{"compound": "tetragonal AcHgBi2", "space_group": "P4/mmm, no. 123", "method": "r2SCAN+rVV10", "shear modulus [GPa]": 25, "Young's modulus [GPa]": 64}
{"compound": "rhombohedral ordered Zr0.75Ti0.25C", "space_group": "R-3m, no. 166", "method": "DFT (r2SCAN)", "density [g/cm³]": 6.21, "energy above competing phases [meV/atom]": 47, "cohesive energy [eV/atom]": 7.48, "states at Fermi level [per eV per atom]": 0.13}
{"compound": "trigonal SrBi2O6", "space_group": "P-31m, no. 162", "method": "HSEsol", "calculated least direct gap [eV]": 3.15, "calculated band gap with spin-orbit coupling [eV]": 3.05, "density [g/cm³]": 7.16, "energy above competing phases [meV/atom]": 26, "experimental value": "optical gap = 2.0 eV (diffuse reflectance)"}
{"compound": "xenotime TbPO4", "system": "neutral terbium vacancy (VTb)", "method": "DFT (r2SCAN)", "remark": "4f moments left out", "change of the net moment by a vacancy [μB]": 3}
{"compound": "Tm6NpO12", "space_group": "R-3", "method": "DFT (r2SCAN)", "density [g/cm³]": 9.49, "energy above competing phases [meV/atom]": -53}
{"compound": "monoclinic Hg2CdTe3", "space_group": "Cc, no. 9", "system": "start: HSE06", "method": "G0W0 from HSE06", "least direct gap by G0W0 from HSE06 [eV]": 0.55, "excess of the least direct gap over the band gap by G0W0 from HSE06 [eV]": 0.00}
{"compound": "cubic Zr63Zn", "space_group": "Im-3m, no. 229", "method": "DFT (r2SCAN)", "remark": "the magnetic order is undecided", "net magnetic moment [μB/atom]": 0.0}
{"compound": "tetragonal LaInO", "space_group": "P4/nmm, no. 129", "method": "DFT (r2SCAN)", "volume [Å³/atom]": 25}
{"compound": "orthorhombic ThTa2O7", "space_group": "Imma, no. 74", "method": "G0W0 from r2SCAN", "calculated excess of the least direct gap over the band gap by G0W0, before the exciton [eV]": 0.36}
{"compound": "tetragonal RhIr4", "space_group": "I4/m, no. 87", "system": "(231) slab", "method": "r2SCAN+rVV10", "surface energy [J/m2]": 3.3}
{"compound": "monoclinic Li3Ni2SbO6", "space_group": "C2/m, no. 12", "system": "elements: metals", "method": "r2SCAN+U", "energy of the cheapest swap of two unlike atoms [eV]": 0.43}
{"compound": "MgCdSi2P4", "space_group": "I-4", "system": "Sb on Si's site", "method": "the study of a defect (r2SCAN, against HSE06's band edges)", "defect's formation energy in mid-gap, under the growth that favours it [eV]": 1.06, "defect's formation energy in mid-gap on its cheapest site, under the growth that favours it [eV]": 1.06}
{"compound": "monoclinic Mg2GaSbN4", "space_group": "Pc, no. 7", "method": "DFT (r2SCAN)", "formation energy [eV/atom]": -0.6}
{"compound": "monoclinic Mg4Ag2Ga5", "space_group": "P2/m, no. 10", "system": "(001) slab", "method": "DFT (r2SCAN)", "surface energy [J/m2]": 0.9}
{"compound": "α-Si3N4", "system": "beryllium substituting for silicon (BeSi)", "method": "the study of a defect (r2SCAN, along one configuration coordinate)", "width of the defect's emission band at half its height, at 300 K [eV]": 0.61, "defect's Huang-Rhys factor": 6.6}
{"compound": "Zr3AlN", "space_group": "Cmcm", "method": "r2SCAN+rVV10", "formation energy [eV/atom]": -1.1}